Computed values

crystal; system; method; remark; result
freestanding (001)-oriented Hf0.5Zr0.5O2 thin film 6 cation layers thick, cut from the ferroelectric orthorhombic Pca2_1 phase; polar axis c, Hf and Zr in alternate planes, at -3% biaxial strain, bare, faces named by its polarization as cut; r2SCAN+rVV10; "not checked against measurements; the film left that phase as it relaxed, and what it became depends on the search"; "effective co-ordination number of cation layer 1, counting inwards from the face with positive bound polarisation charge 4.7; effective co-ordination number of cation layer 2, counting inwards from the face with positive bound polarisation charge 5.8; effective co-ordination number of cation layer 3, counting inwards from the face with positive bound polarisation charge 6.2; effective co-ordination number of cation layer 4, counting inwards from the face with positive bound polarisation charge 6.2; effective co-ordination number of cation layer 5, counting inwards from the face with positive bound polarisation charge 5.8; effective co-ordination number of cation layer 6, counting inwards from the face with positive bound polarisation charge 4.7"
isolated slab with 8 metal-atom layers built from bulk P21/c ZrO2 in the (-101) orientation; 3 O per face in a 35 Å² surface unit cell, each replaced with 2 F; r2SCAN+rVV10; not checked against measurements; "effective coordination number in cation layer 1 from the surface, averaged over both faces 5.7; effective coordination number in cation layer 2 from the surface, averaged over both faces 7.2; effective coordination number in cation layer 3 from the surface, averaged over both faces 6.7; effective coordination number in cation layer 4 from the surface, averaged over both faces 6.8"
freestanding HfO2 membrane with (010) faces and 6 cation layers, derived from the antipolar orthorhombic Pbca polymorph; hkl for a 10.0 × 5.2 × 5.0 Å cell, ε_biax = +3%, bare; r2SCAN+rVV10; not checked against measurements; "effective coordination number in cation layer 1 from the surface, averaged over both faces 4.9; effective coordination number in cation layer 2 from the surface, averaged over both faces 6.5; effective coordination number in cation layer 3 from the surface, averaged over both faces 6.7"
wurtzite ZnO (10-10) slab model (space group P63mc, 5 cation layers, no substrate); clean surface; r2SCAN+rVV10; not checked against measurements; "effective coordination number in cation layer 1 from the surface, averaged over both faces 3.4; effective coordination number in cation layer 2 from the surface, averaged over both faces 4.0; effective coordination number in cation layer 3 from the surface, averaged over both faces 4.0"
a free-standing (100) film of 6 cation layers cut from rutile (P42/mnm) SnO2; at +2% biaxial strain, bare; r2SCAN+rVV10; not checked against measurements; "effective coordination number in cation layer 1 from the surface, averaged over both faces 4.8; effective coordination number in cation layer 2 from the surface, averaged over both faces 6.0; effective coordination number in cation layer 3 from the surface, averaged over both faces 6.0"
substrate-free (100) film of beta-Ga2O3 (C2/m) made up of 6 cationic layers; hkl for a 12.2 × 3.0 × 5.8 Å cell, ε_biax = -2%, bare; r2SCAN+rVV10; not checked against measurements; "effective coordination number in cation layer 1 from the surface, averaged over both faces 4.5; effective coordination number in cation layer 2 from the surface, averaged over both faces 4.9; effective coordination number in cation layer 3 from the surface, averaged over both faces 4.9"
a free-standing (01-11) film of 6 cation layers cut from hexagonal (P-3m1) La2O3; indexed on a 3.9 × 3.9 × 6.1 Å cell, 2×1 cell, with 1 NH3 taken up on each face per 55 Å² cell; r2SCAN+rVV10; not checked against measurements; "effective coordination number in cation layer 1 from the surface, averaged over both faces 5.6; effective coordination number in cation layer 2 from the surface, averaged over both faces 6.0; effective coordination number in cation layer 3 from the surface, averaged over both faces 5.9"
freestanding (101)-oriented rutile TiO2 (P42/mnm) film 6 cation layers thick; biaxial strain ε = -2%, bare surfaces; r2SCAN+rVV10; not checked against measurements; "effective coordination number in cation layer 1 from the surface, averaged over both faces 4.5; effective coordination number in cation layer 2 from the surface, averaged over both faces 5.8; effective coordination number in cation layer 3 from the surface, averaged over both faces 5.9"
unsupported MgO(210) film (NaCl structure, Fm-3m, 16 cation layers); 2×1 lateral supercell (A = 39 Å²), top and bottom surfaces each carrying 2 H2O; r2SCAN+rVV10; not checked against measurements; "effective coordination number in cation layer 1 from the surface, averaged over both faces 4.8; effective coordination number in cation layer 2 from the surface, averaged over both faces 5.8; effective coordination number in cation layer 3 from the surface, averaged over both faces 6.0; effective coordination number in cation layer 4 from the surface, averaged over both faces 6.0; effective coordination number in cation layer 5 from the surface, averaged over both faces 6.0; effective coordination number in cation layer 6 from the surface, averaged over both faces 6.0"
a free-standing (10-10) film of 12 cation layers cut from α (corundum, R-3c) Al2O3; indexed on a 4.8 × 4.8 × 13.0 Å cell, in-plane lattice relaxed, with areas as cut, bare; r2SCAN+rVV10; not checked against measurements; "effective coordination number in cation layer 1 from the surface, averaged over both faces 3.9; effective coordination number in cation layer 2 from the surface, averaged over both faces 5.0; effective coordination number in cation layer 3 from the surface, averaged over both faces 5.5; effective coordination number in cation layer 4 from the surface, averaged over both faces 5.7; effective coordination number in cation layer 5 from the surface, averaged over both faces 5.9; effective coordination number in cation layer 6 from the surface, averaged over both faces 5.8"
a free-standing (100) film of 9 cation layers cut from rock salt (Fm-3m) GaN; bare; r2SCAN+rVV10; not checked against measurements; "effective coordination number in cation layer 1 from the surface, averaged over both faces 5.0; effective coordination number in cation layer 2 from the surface, averaged over both faces 6.0; effective coordination number in cation layer 3 from the surface, averaged over both faces 6.0; effective coordination number in cation layer 4 from the surface, averaged over both faces 6.0; effective coordination number in cation layer 5 from the surface, averaged over both faces 6.0"
(001) slab in vacuum with 2 cation layers cleaved from bulk α-PbO2-type GeO2 (space group Pbcn); Miller indices referred to a 4.3 × 5.3 × 4.8 Å cell, clean surface; r2SCAN+rVV10; "not checked against measurements; the film left that phase as it relaxed, and what it became depends on the search"; effective coordination number in cation layer 1 from the surface, averaged over both faces 4.0